Simulation summary

Ti2Pt2Pd2InAl (P-4m2)
functional: r2SCAN
formation energy from the elements: -0.84 eV per atom